formula	symmetry	case	theory	remark	result
single In adatom on the Au(111) surface	-	-	transition-state theory on PBEsol with r²SCAN+rVV10's prefactor	the same calculation in r2SCAN+rVV10 missed its lab check on barriers; only a scale, as the barrier is under 3 kT	site-to-site jump frequency per path along the easiest direction at 25 °C 7.5e+10 s⁻¹; site-to-site jump frequency per path along the easiest direction at 100 °C 1.3e+11 s⁻¹; site-to-site jump frequency per path along the easiest direction at 250 °C 2.3e+11 s⁻¹; site-to-site jump frequency per path along the easiest direction at 400 °C 3.3e+11 s⁻¹
GeSe$_{2}$ in non-crystalline form	-	one CH4 molecule	transition-state theory on r²SCAN on r²SCAN+rVV10 geometries	not checked against measurements; a learned potential made the glass; uncertain by an order of magnitude or more; a real film may be far more permeable; in some cells the gas only turns or shifts at the saddle, or the barrier is only a lower bound for its path, or a lower path may be missing	log10 permeability in mol/(m s Pa) at 25 °C (dilute-gas limit, median of 5 cells) -34.5; log10 permeability in mol/(m s Pa) at 200 °C (dilute-gas limit, median of 5 cells) -27.1; log10 permeability in mol/(m s Pa) at 400 °C (dilute-gas limit, median of 5 cells) -23.3
gaseous AsCl2(NHMe)	-	name: dichloro(methylamino)arsine	binary-encounter-Bethe (BEB) theory on G0W0 levels//ωB97X-D3(BJ)	not checked against measurements	total electron-impact ionization cross section at 12 eV 0.559 Å²; total electron-impact ionization cross section at 15 eV 2.60 Å²; total electron-impact ionization cross section at 20 eV 6.42 Å²; total electron-impact ionization cross section at 30 eV 11.6 Å²; total electron-impact ionization cross section at 50 eV 15.6 Å²; total electron-impact ionization cross section at 70 eV 16.3 Å²
gaseous Mo(MeCp)(CO)2(NO)	-	name: dicarbonyl(methylcyclopentadienyl)(nitrosyl)molybdenum	G0W0@ωB97X-D3(BJ)//ωB97X-D3(BJ)	not checked against measurements	ionization energy of occupied level 7, counted from the highest, degenerate levels grouped 14.5 eV; ionization energy of occupied level 8, counted from the highest, degenerate levels grouped 14.7 eV; ionization energy of occupied level 9, counted from the highest, degenerate levels grouped 15.0 eV; ionization energy of occupied level 10, counted from the highest, degenerate levels grouped 15.1 eV; ionization energy of occupied level 11, counted from the highest, degenerate levels grouped 15.4 eV; ionization energy of occupied level 12, counted from the highest, degenerate levels grouped 15.5 eV
wurtzite AlN	P6$_{3}$mc	sulfur incorporated on the nitrogen sublattice adjacent to a vacant nitrogen site (S$_{N}$–Va$_{N}$), charge -1, spin 1/2, about C1 symmetry, nucleus: Al with 3 N at 1.94 to 1.97 Å, with the most spin	HSE06	the isotropic part lacks core polarization	smallest-magnitude principal value of the ²⁷Al hyperfine tensor 337 MHz; intermediate-magnitude principal component of A(²⁷Al) 342 MHz; largest-magnitude principal value of the ²⁷Al hyperfine tensor 393 MHz
reaction Hf(cyclo[CCHCHCHCH])Cl3* → HfCl3* + cyclo[CCHCHCHCH]* on Si-terminated HfSi(210) (axes b < c < a)	-	-	harmonic transition-state theory on r²SCAN+rVV10//rev-vdW-DF2	the same calculation in rev-vdW-DF2 missed its lab check on barriers; an adsorbate's ring lies on the surface, and has nearly left its metal; the saddle has no imaginary mode on a rigid slab	base-10 logarithm of the forward reaction rate constant in s⁻¹ at 200 °C 9.1; base-10 logarithm of the forward reaction rate constant in s⁻¹ at 300 °C 9.7; base-10 logarithm of the forward reaction rate constant in s⁻¹ at 400 °C 10.2
diamond cubic Si	-	selenium–vacancy pair (Se$_{Si}$–Va$_{Si}$), most favourable atomic arrangement for each defect charge	HSE06	-	V$_{rel}$ (q = +1, E$_{F}$ = VBM) -11.6 Å^3; relaxation volume for q = +1, E$_{F}$ at the CBM -14.4 Å^3; min. slope of formation energy vs. (001) biaxial tensile strain across orientational variants of the defect, q = +1, E$_{F}$ = VBM 36 meV/%; maximum dE_f/dε over defect orientations for biaxial tensile strain in the (001) plane, q = +1, E$_{F}$ at the VBM 195 meV/%; rate of change of the formation energy with uniaxial-stress tensile strain along [110], q = +1, Fermi energy at the valence band edge, lowest value over orientations -21 meV/%; max. dE_f/dε over orientations (uniaxial stress ∥ [110], tensile ε > 0, q = +1, E$_{F}$ = E$_{VBM}$) 203 meV/%
initially clean Mo(110) surface with F at a coverage of 1.2 × 10¹⁴ cm⁻²	-	recoil ejection of Mo from the surface, θ = 0° kick along the outward normal to Mo, 8.21 eV, anchored by 10 Mo-Mo and 1 Mo-F bonds, 1.48 Å below the highest atom, 0.84 nm² cell, 0 K, single trajectory	r²SCAN molecular dynamics	-	Mo rise (t = 137.67 fs) 3.53 Å; Mo rise (t = 176.9 fs) 4.03 Å; Mo rise (t = 225.93 fs) 4.53 Å
TaI$_{2}$* → TaI* + I* on Al-terminated Al$_{3}$Ta(110) with 17.2 Al/nm² preadsorbed	-	1.4 nm² of surface per periodic cell	optB88-vdW//rev-vdW-DF2	the same calculation in rev-vdW-DF2 missed its lab check on clean surfaces' barriers; the surface itself rearranges; an adsorbed state may be short-lived; the products may have a lower form, or attract; the top lies below the separated reactants or products	reverse barrier height, E$_{b}$,rev, from products at infinite separation on the surface -0.05 eV
B diffusion along the (21-31) twin boundary in hcp Ru	-	-	RPBE	the same calculation in r2SCAN missed its lab check	B_i migration barrier, [-12-1-3] direction 0.96 eV; migration barrier of the interstitial B (in the plane, perpendicular to [-12-1-3]) 2.12 eV
wurtzite BeO	P6$_{3}$mc	silver interstitial defect (Ag$_{i}$), lowest-energy state along the hop path	HSE06	a rival form or path lies close; not checked against measurements	defect relaxation volume for q = 0 24.5 Å^3
amorphous In-Ga-Zn-O (In:Ga:Zn = 3:1:2)	-	O atom (neighbours Zn at 2.04 Å (which has 4 O), In at 2.07 Å (6 O), In at 2.24 Å (5 O), In at 2.29 Å (5 O); 2.71 Å from the defect) at an O vacancy (charge 0; the missing O was bonded to 3 In; nearest metals In at 1.3 Å, In at 1.9 Å, In at 2.6 Å, In at 3.6 Å and Zn at 3.8 Å), spectrum broadened by 1 eV, photon energies calibrated using the experimental ZnO peak	LAK with a full core hole on r²SCAN geometries	such values missed their lab check; a learned potential made the glass	leading-edge position of the O K-edge XAS at σ$_{abs}$ = 0.25 Mb 530.81 eV; centre of gravity of the oxygen K-edge X-ray absorption spectrum over 528–548 eV 538.47 eV; X-ray absorption peak energy E$_{p}$ (O K edge, 1st of 3 peaks) 533.5 eV; hν at the 2nd of 3 O K-edge absorption maxima 537.9 eV; O K-edge photoabsorption peak location (no. 3 of 3) 546.4 eV